Relaxed structures from a DFT study of CH3OH adsorbed on Rh(111) precovered with 1.9 (MeCp) per nm²

They can include metastable forms and reference structures, such as a clean host or a free molecule. Learned potentials proposed many of the starting structures, and made any amorphous part.

A slab (C19H25ORh100), relaxed in rev-vdW-DF2 with the first 50 atoms held:
145
Lattice="13.4753 0 0 -6.7377 11.67 0 0 0 25" pbc="T T F"
Rh 0 1.556 6
Rh 2.695 1.556 6
Rh 5.39 1.556 6
Rh 8.085 1.556 6
Rh 10.78 1.556 6
Rh -1.347 3.89 6
Rh 1.348 3.89 6
Rh 4.043 3.89 6
Rh 6.738 3.89 6
Rh 9.433 3.89 6
Rh -2.695 6.224 6
Rh 0 6.224 6
Rh 2.695 6.224 6
Rh 5.39 6.224 6
Rh 8.085 6.224 6
Rh -4.043 8.558 6
Rh -1.347 8.558 6
Rh 1.348 8.558 6
Rh 4.043 8.558 6
Rh 6.738 8.558 6
Rh -5.39 10.892 6
Rh -2.695 10.892 6
Rh 0 10.892 6
Rh 2.695 10.892 6
Rh 5.39 10.892 6
Rh 1.348 0.778 8.2
Rh 4.043 0.778 8.2
Rh 6.738 0.778 8.2
Rh 9.433 0.778 8.2
Rh 12.128 0.778 8.2
Rh 0 3.112 8.2
Rh 2.695 3.112 8.2
Rh 5.39 3.112 8.2
Rh 8.085 3.112 8.2
Rh 10.78 3.112 8.2
Rh -1.347 5.446 8.2
Rh 1.348 5.446 8.2
Rh 4.043 5.446 8.2
Rh 6.738 5.446 8.2
Rh 9.433 5.446 8.2
Rh -2.695 7.78 8.2
Rh 0 7.78 8.2
Rh 2.695 7.78 8.2
Rh 5.39 7.78 8.2
Rh 8.085 7.78 8.2
Rh -4.043 10.114 8.2
Rh -1.347 10.114 8.2
Rh 1.348 10.114 8.2
Rh 4.043 10.114 8.2
Rh 6.738 10.114 8.2
Rh -2.698 9.326 10.348
Rh -0.004 0.007 10.35
Rh 2.697 0.005 10.362
Rh -1.352 2.34 10.363
Rh 1.355 2.345 10.382
Rh 4.051 2.334 10.363
Rh 6.75 2.336 10.358
Rh 9.428 2.33 10.367
Rh -2.688 4.664 10.365
Rh 0.001 4.67 10.373
Rh 2.682 4.665 10.366
Rh 5.387 4.686 10.38
Rh 8.086 4.675 10.368
Rh -1.327 6.994 10.378
Rh 1.339 7.006 10.382
Rh 4.045 6.992 10.377
Rh 6.735 7.001 10.376
Rh 9.429 6.993 10.367
Rh 0.004 9.349 10.367
Rh 2.7 9.34 10.381
Rh 5.399 9.326 10.364
Rh 8.072 9.327 10.367
Rh -1.332 11.661 10.368
Rh 1.352 11.668 10.377
Rh 4.028 11.658 10.38
Rh -0.004 1.525 12.507
Rh 5.376 1.565 12.503
Rh 10.799 1.572 12.506
Rh 4.042 3.88 12.508
Rh 6.739 3.863 12.507
Rh 9.432 3.892 12.522
Rh -2.717 6.235 12.505
Rh 2.706 6.229 12.507
Rh 1.343 8.548 12.508
Rh -4.022 8.581 12.506
Rh -1.365 8.569 12.512
Rh 4.036 8.566 12.504
Rh -5.394 10.9 12.515
Rh -2.702 10.878 12.511
Rh 5.407 10.9 12.51
Rh 2.693 1.542 12.564
Rh 8.093 1.571 12.623
Rh -1.37 3.893 12.61
Rh 8.09 6.211 12.61
Rh 1.347 3.882 12.673
Rh -0.014 6.242 12.738
Rh 5.384 6.205 12.74
Rh 6.751 8.576 12.69
Rh -0.019 10.893 12.701
Rh 2.718 10.896 12.728
C 8.111 0.955 14.65
C -0.86 4.195 14.641
C 7.577 6.512 14.642
C 6.91 0.094 14.698
H 3.945 1.859 14.693
C 0.477 3.57 14.673
C 1.477 4.601 14.714
C 0.779 5.902 14.745
C 5.274 7.071 14.746
C 7.443 7.985 14.683
C 6.046 8.329 14.722
C 0.581 10.385 14.724
C 2.057 10.356 14.739
C 9.282 0.042 14.752
C -0.642 5.663 14.757
C 6.197 5.964 14.757
O 3.022 1.643 14.971
H 0.646 2.549 15.019
H 8.245 8.634 15.039
H 5.955 0.451 15.084
H 10.913 1.439 15.055
H 6.56 3.848 15.061
H 2.482 4.461 15.113
H -2.659 6.397 15.057
H 5.651 9.264 15.12
H 2.617 9.51 15.146
H -0.023 9.569 15.125
H -3.19 11.279 15.133
H 8.128 1.891 15.224
H -1.685 3.743 15.207
H 8.38 6.028 15.213
H 1.243 6.8 15.162
H 4.264 7.016 15.162
H 4.893 4.365 15.42
H -1.39 7.597 15.391
H 4.602 11.412 15.368
C 10.533 0.483 15.46
C 5.949 4.669 15.479
C -1.641 6.53 15.469
C 3.02 0.401 15.698
H 1.97 0.102 15.811
H 10.313 0.638 16.534
H 6.224 4.783 16.546
H -1.675 6.25 16.54
H 3.48 0.538 16.691

A slab (C19H25ORh100), relaxed in rev-vdW-DF2 with the first 50 atoms held:
145
Lattice="13.4753 0 0 -6.7377 11.67 0 0 0 25" pbc="T T F"
Rh 0 1.556 6
Rh 2.695 1.556 6
Rh 5.39 1.556 6
Rh 8.085 1.556 6
Rh 10.78 1.556 6
Rh -1.347 3.89 6
Rh 1.348 3.89 6
Rh 4.043 3.89 6
Rh 6.738 3.89 6
Rh 9.433 3.89 6
Rh -2.695 6.224 6
Rh 0 6.224 6
Rh 2.695 6.224 6
Rh 5.39 6.224 6
Rh 8.085 6.224 6
Rh -4.043 8.558 6
Rh -1.347 8.558 6
Rh 1.348 8.558 6
Rh 4.043 8.558 6
Rh 6.738 8.558 6
Rh -5.39 10.892 6
Rh -2.695 10.892 6
Rh 0 10.892 6
Rh 2.695 10.892 6
Rh 5.39 10.892 6
Rh 1.348 0.778 8.2
Rh 4.043 0.778 8.2
Rh 6.738 0.778 8.2
Rh 9.433 0.778 8.2
Rh 12.128 0.778 8.2
Rh 0 3.112 8.2
Rh 2.695 3.112 8.2
Rh 5.39 3.112 8.2
Rh 8.085 3.112 8.2
Rh 10.78 3.112 8.2
Rh -1.347 5.446 8.2
Rh 1.348 5.446 8.2
Rh 4.043 5.446 8.2
Rh 6.738 5.446 8.2
Rh 9.433 5.446 8.2
Rh -2.695 7.78 8.2
Rh 0 7.78 8.2
Rh 2.695 7.78 8.2
Rh 5.39 7.78 8.2
Rh 8.085 7.78 8.2
Rh -4.043 10.114 8.2
Rh -1.347 10.114 8.2
Rh 1.348 10.114 8.2
Rh 4.043 10.114 8.2
Rh 6.738 10.114 8.2
Rh 2.696 0.004 10.348
Rh 4.04 2.341 10.341
Rh 8.1 0.002 10.376
Rh 10.763 0 10.381
Rh 13.468 0.008 10.355
Rh 6.741 2.349 10.377
Rh 9.431 2.345 10.361
Rh -1.353 2.351 10.372
Rh 1.343 2.359 10.372
Rh 0.001 4.67 10.376
Rh 2.685 4.673 10.378
Rh 5.405 4.664 10.373
Rh 8.085 4.668 10.377
Rh 10.784 4.658 10.394
Rh -1.343 6.987 10.365
Rh 1.34 7.008 10.387
Rh 4.039 7.004 10.373
Rh 6.75 6.991 10.368
Rh 9.426 6.986 10.385
Rh -2.687 9.325 10.358
Rh 0.019 9.323 10.371
Rh 2.694 9.337 10.378
Rh 5.38 9.328 10.366
Rh 8.083 9.329 10.351
Rh -1.333 11.667 10.362
Rh 0 1.523 12.499
Rh 2.707 1.538 12.507
Rh 5.367 1.547 12.513
Rh 8.078 1.543 12.511
Rh 10.768 1.564 12.515
Rh 4.039 3.864 12.509
Rh 2.722 6.208 12.5
Rh 5.376 6.244 12.502
Rh -2.698 6.261 12.503
Rh -4.044 8.584 12.528
Rh -1.361 8.565 12.519
Rh 6.752 8.577 12.516
Rh -5.382 10.893 12.52
Rh -2.702 10.89 12.527
Rh -0.03 10.904 12.511
Rh 5.423 10.906 12.506
Rh 9.421 3.879 12.593
Rh -0.007 6.228 12.597
Rh 4.067 8.572 12.611
Rh -1.351 3.875 12.704
Rh 1.369 3.87 12.724
Rh 6.707 3.873 12.724
Rh 8.076 6.239 12.71
Rh 1.347 8.562 12.689
Rh 2.709 10.918 12.732
C 8.941 4.155 14.633
C 0.028 5.664 14.633
C 3.581 8.912 14.644
H 5.827 0.539 14.681
C -0.712 3.41 14.735
C 7.594 3.557 14.712
C -1.151 4.778 14.691
C 1.204 4.767 14.707
C 8.734 5.624 14.695
C 7.322 5.891 14.737
C 2.251 8.275 14.682
C 1.237 9.294 14.726
C 0.771 3.395 14.78
C 6.599 4.596 14.784
C 3.343 10.377 14.759
C 1.921 10.601 14.754
H 7.417 2.55 15.099
H -2.106 5.129 15.076
H 2.171 5.092 15.098
H 9.486 6.316 15.078
H 6.886 6.804 15.149
H 2.115 7.26 15.051
H 0.231 9.16 15.127
H 5.348 11.165 15.052
H 1.201 1.309 15.193
H -1.296 2.587 15.153
H 9.758 3.688 15.195
H 4.544 5.17 15.154
H 0.011 6.603 15.198
H 4.41 8.466 15.209
H 1.438 11.487 15.171
H 10.77 0.657 15.384
H 2.602 2.395 15.361
H 4.899 3.431 15.419
C 1.516 2.314 15.516
C 5.297 4.451 15.521
C 4.326 11.269 15.462
H -2.92 11.643 15.579
O 5.797 0.679 15.663
H -1.721 10.464 16.191
C -1.996 11.535 16.175
H 4.368 10.995 16.533
H 1.315 2.402 16.601
H 5.459 4.648 16.598
H 4.546 0.195 17.204

A slab (C19H25ORh100), relaxed in rev-vdW-DF2 with the first 50 atoms held:
145
Lattice="13.4753 0 0 -6.7377 11.67 0 0 0 25" pbc="T T F"
Rh 0 1.556 6
Rh 2.695 1.556 6
Rh 5.39 1.556 6
Rh 8.085 1.556 6
Rh 10.78 1.556 6
Rh -1.347 3.89 6
Rh 1.348 3.89 6
Rh 4.043 3.89 6
Rh 6.738 3.89 6
Rh 9.433 3.89 6
Rh -2.695 6.224 6
Rh 0 6.224 6
Rh 2.695 6.224 6
Rh 5.39 6.224 6
Rh 8.085 6.224 6
Rh -4.043 8.558 6
Rh -1.347 8.558 6
Rh 1.348 8.558 6
Rh 4.043 8.558 6
Rh 6.738 8.558 6
Rh -5.39 10.892 6
Rh -2.695 10.892 6
Rh 0 10.892 6
Rh 2.695 10.892 6
Rh 5.39 10.892 6
Rh 1.348 0.778 8.2
Rh 4.043 0.778 8.2
Rh 6.738 0.778 8.2
Rh 9.433 0.778 8.2
Rh 12.128 0.778 8.2
Rh 0 3.112 8.2
Rh 2.695 3.112 8.2
Rh 5.39 3.112 8.2
Rh 8.085 3.112 8.2
Rh 10.78 3.112 8.2
Rh -1.347 5.446 8.2
Rh 1.348 5.446 8.2
Rh 4.043 5.446 8.2
Rh 6.738 5.446 8.2
Rh 9.433 5.446 8.2
Rh -2.695 7.78 8.2
Rh 0 7.78 8.2
Rh 2.695 7.78 8.2
Rh 5.39 7.78 8.2
Rh 8.085 7.78 8.2
Rh -4.043 10.114 8.2
Rh -1.347 10.114 8.2
Rh 1.348 10.114 8.2
Rh 4.043 10.114 8.2
Rh 6.738 10.114 8.2
Rh 2.692 0.002 10.37
Rh 8.088 0 10.357
Rh 10.787 0.007 10.35
Rh 1.363 2.329 10.373
Rh 4.029 2.336 10.377
Rh 6.729 2.334 10.355
Rh 9.436 2.348 10.366
Rh -1.337 2.352 10.384
Rh -2.693 4.668 10.377
Rh -0.007 4.66 10.373
Rh 2.691 4.685 10.382
Rh 5.388 4.676 10.369
Rh 8.092 4.669 10.362
Rh -4.031 7.004 10.376
Rh -1.356 6.994 10.375
Rh 1.352 6.987 10.379
Rh 4.041 7.001 10.376
Rh 6.737 6.997 10.37
Rh -2.699 9.345 10.362
Rh 0.004 9.325 10.357
Rh 2.708 9.325 10.368
Rh 5.382 9.329 10.366
Rh 8.077 9.342 10.377
Rh -6.724 11.664 10.371
Rh -1.36 11.667 10.362
Rh 10.772 1.527 12.507
Rh -0.013 1.564 12.506
Rh 5.42 1.57 12.513
Rh 8.074 1.554 12.527
Rh 1.341 3.89 12.514
Rh 4.044 3.876 12.509
Rh 6.742 3.886 12.522
Rh 0.012 6.229 12.509
Rh 8.061 6.228 12.51
Rh -4.047 8.544 12.508
Rh -1.342 8.577 12.514
Rh 1.321 8.575 12.509
Rh 6.742 8.568 12.508
Rh 0.004 10.89 12.517
Rh 2.692 10.91 12.517
Rh 5.374 10.9 12.511
Rh 9.418 3.876 12.614
Rh 5.395 6.212 12.616
Rh -2.679 10.88 12.601
Rh 2.707 1.562 12.704
Rh -1.351 3.874 12.737
Rh -2.701 6.245 12.689
Rh 2.689 6.217 12.742
Rh 4.044 8.583 12.681
Rh -5.403 10.881 12.693
C 9.927 4.197 14.647
C 4.885 6.538 14.645
C 3.426 0.892 14.686
C 2.027 1.224 14.733
C -1.242 4.73 14.746
C 10.077 5.668 14.684
C -1.999 5.997 14.72
C 2.585 7.105 14.749
C 4.752 8.01 14.682
C 3.359 8.361 14.727
C -4.53 10.546 14.674
H 1.277 10.988 14.716
C -3.145 11.086 14.658
C -5.475 11.628 14.726
C 11.299 3.633 14.762
C 3.504 5.995 14.763
H 10.95 1.503 15.046
H 9.282 6.324 15.044
H 5.556 8.66 15.034
H 4.221 1.537 15.069
H 3.882 3.888 15.085
H -1.588 6.927 15.117
H 2.966 9.297 15.13
H -4.736 9.541 15.052
H -6.484 11.55 15.136
H 8.358 1.467 15.214
H 1.625 2.143 15.162
H 9.111 3.728 15.21
H -0.235 4.667 15.166
H 5.693 6.054 15.209
H 1.575 7.06 15.165
H -0.869 2.045 15.425
H 2.201 4.394 15.408
H -2.066 9.355 15.377
H -1.108 10.848 15.394
C 11.546 2.332 15.472
C 3.253 4.703 15.486
C -2.116 10.44 15.558
O 1.512 11.09 15.673
C 8.034 0.783 16.024
H 6.969 0.992 16.239
H 11.256 2.433 16.535
H 3.506 4.824 16.557
H -2.385 10.599 16.62
H 8.625 0.993 16.927

A slab (C19H25ORh100), relaxed in rev-vdW-DF2 with the first 50 atoms held:
145
Lattice="13.4753 0 0 -6.7377 11.67 0 0 0 25" pbc="T T F"
Rh 0 1.556 6
Rh 2.695 1.556 6
Rh 5.39 1.556 6
Rh 8.085 1.556 6
Rh 10.78 1.556 6
Rh -1.347 3.89 6
Rh 1.348 3.89 6
Rh 4.043 3.89 6
Rh 6.738 3.89 6
Rh 9.433 3.89 6
Rh -2.695 6.224 6
Rh 0 6.224 6
Rh 2.695 6.224 6
Rh 5.39 6.224 6
Rh 8.085 6.224 6
Rh -4.043 8.558 6
Rh -1.347 8.558 6
Rh 1.348 8.558 6
Rh 4.043 8.558 6
Rh 6.738 8.558 6
Rh -5.39 10.892 6
Rh -2.695 10.892 6
Rh 0 10.892 6
Rh 2.695 10.892 6
Rh 5.39 10.892 6
Rh 1.348 0.778 8.2
Rh 4.043 0.778 8.2
Rh 6.738 0.778 8.2
Rh 9.433 0.778 8.2
Rh 12.128 0.778 8.2
Rh 0 3.112 8.2
Rh 2.695 3.112 8.2
Rh 5.39 3.112 8.2
Rh 8.085 3.112 8.2
Rh 10.78 3.112 8.2
Rh -1.347 5.446 8.2
Rh 1.348 5.446 8.2
Rh 4.043 5.446 8.2
Rh 6.738 5.446 8.2
Rh 9.433 5.446 8.2
Rh -2.695 7.78 8.2
Rh 0 7.78 8.2
Rh 2.695 7.78 8.2
Rh 5.39 7.78 8.2
Rh 8.085 7.78 8.2
Rh -4.043 10.114 8.2
Rh -1.347 10.114 8.2
Rh 1.348 10.114 8.2
Rh 4.043 10.114 8.2
Rh 6.738 10.114 8.2
Rh -1.346 11.667 10.348
Rh 1.352 11.667 10.344
Rh -0.004 0.015 10.365
Rh 2.689 0.009 10.36
Rh 10.782 0.013 10.373
Rh -1.345 2.335 10.375
Rh 1.34 2.336 10.392
Rh 4.039 2.345 10.367
Rh 9.451 2.329 10.377
Rh 6.745 2.35 10.352
Rh -2.686 4.661 10.361
Rh -0.006 4.672 10.393
Rh 2.686 4.677 10.367
Rh 5.39 4.693 10.373
Rh 8.091 4.686 10.386
Rh -1.332 6.987 10.372
Rh 1.348 6.999 10.378
Rh 4.045 6.991 10.387
Rh 6.74 7 10.372
Rh 9.427 6.988 10.381
Rh -2.694 9.323 10.357
Rh 0.021 9.32 10.372
Rh 2.691 9.325 10.38
Rh 5.388 9.332 10.365
Rh 8.078 9.333 10.359
Rh 8.065 1.547 12.519
Rh 5.403 1.552 12.521
Rh 1.37 3.877 12.5
Rh 4.046 3.888 12.52
Rh 6.728 3.855 12.507
Rh 9.419 3.889 12.505
Rh -2.698 6.212 12.516
Rh -4.014 8.578 12.513
Rh -1.375 8.574 12.501
Rh 4.037 8.592 12.498
Rh -5.373 10.886 12.508
Rh -2.687 10.889 12.509
Rh -0.007 10.913 12.511
Rh 2.666 10.901 12.513
Rh 5.392 10.87 12.498
Rh 2.709 1.541 12.572
Rh -1.371 3.883 12.604
Rh 2.695 6.218 12.592
Rh 6.749 8.583 12.581
Rh 0.003 1.538 12.687
Rh 10.751 1.53 12.73
Rh -0.017 6.226 12.707
Rh 5.398 6.221 12.71
Rh 8.107 6.222 12.731
Rh 1.337 8.586 12.733
C -1.366 3.299 14.638
C 2.226 6.518 14.632
C 6.773 8.09 14.62
C -0.606 1.051 14.718
H 3.875 2.13 14.721
C -0.173 2.421 14.681
C 10.944 2.392 14.722
C 0.872 5.933 14.689
C -0.1 6.991 14.739
C 5.597 7.2 14.685
C 7.952 7.205 14.699
C 2.029 7.984 14.712
C 11.388 1.025 14.775
C 6.042 5.836 14.75
C 7.526 5.832 14.795
C 0.622 8.287 14.786
O 3.014 1.708 14.959
H 0.806 2.743 15.041
H -0.01 0.229 15.122
H 9.982 2.713 15.121
H 0.704 4.927 15.07
H 4.637 7.548 15.061
H 8.92 7.558 15.066
H 2.79 8.662 15.105
H -2.772 11.509 15.141
H 7.979 3.765 15.242
H -1.382 4.237 15.206
H 5.463 5.015 15.181
H 3.033 6.036 15.194
H -1.106 6.891 15.152
H 6.769 9.045 15.158
H -0.99 9.665 15.216
H 4.252 10.605 15.182
H 9.574 0.004 15.366
H 9.357 4.89 15.435
H 0.635 10.376 15.361
C 0.047 9.462 15.529
C 3.924 11.604 15.515
C 8.27 4.778 15.565
C 3.277 0.5 15.697
H -4.423 11.655 15.817
H 10.871 0.019 16.599
H 8.039 4.872 16.643
H 0.042 9.245 16.614
H 3.696 0.743 16.687
